Br2Cl3K5 (100) surface [C2/m, no. 12], 19.9 Å thick layer by r2SCAN meta-GGA -> conduction band minimum below the vacuum level 2.14 eV
AsBInN (11-20) surface [R3m, no. 160], 6.9 Å thick layer by GGA-PBEsol -> conduction band minimum below the vacuum level 4.47 eV
tetragonal bismuth oxyiodide [P4/nmm, no. 129], 2D form, layer count 1 by r²SCAN+D3(BJ) -> conduction band minimum below the vacuum level 4.64 eV
HgZnSSe [P3m1], (11-20) surface, 10.1 Å film by RPBE -> conduction band minimum below the vacuum level 4.22 eV
CdHg2S3 (11-20) surface [P3m1, no. 156], 4.2 Å thick layer by GGA-PBE -> conduction band minimum below the vacuum level 4.26 eV
orthorhombic zinc silicon nitride (100) surface, 13.1 Å thick layer by HSE06@PBE -> conduction band minimum below the vacuum level 3.02 eV
rutile-type ZrO2 [P42/mnm], (001) surface, 4.8 Å film by HSE06@PBE -> conduction band minimum below the vacuum level 1.54 eV [measured: ZrO2 (phase not stated): electron affinity 2.5 eV]
Br2Cs2I4Sn (101) surface [I4/mmm, no. 139], 20.5 Å thick layer by GGA-PBE -> conduction band minimum below the vacuum level 5.11 eV
InGaAlP3 [P3m1], (11-20) surface, 5.9 Å film by WC -> conduction band minimum below the vacuum level 4.91 eV
GeS4Sn [P2/m, no. 10], 2D form, number of layers: 3 by r²SCAN+rVV10 -> conduction band minimum below the vacuum level 5.65 eV
Ge2S5SbSc [P3m1, no. 156], 2D form, layer count 1 by rev-vdW-DF2 (remark: doubtful) -> conduction band minimum below the vacuum level 5.70 eV
GeO4Si (110) surface [C222_1, no. 20], 15.0 Å thick layer by GGA-PBEsol -> conduction band minimum below the vacuum level 4.33 eV